Calculated properties

Calculations on an O atom (bonded to 2 In and 2 Zn; to 1 In and 2 Zn without the defect; 2.78 Å from the defect) at an O vacancy holding one H (charge -1; as H on metal; the missing O was bonded to 3 In; nearest metals In at 2.0 Å, In at 2.6 Å, In at 2.9 Å, Zn at 3.1 Å and In at 3.6 Å) in low-density a-InGaZnO4 (ρ = 4.75 g/cm³) with r²SCAN (remark: such values missed their lab check; a learned potential made the glass; metals trap two of the electrons, and in HSE06 such forms are almost never as stable as charge +1; the sign means little, as η is near 1) yield a ¹⁷O quadrupolar coupling constant C_Q of 1.67 MHz and a quadrupolar asymmetry parameter η_Q of 0.99.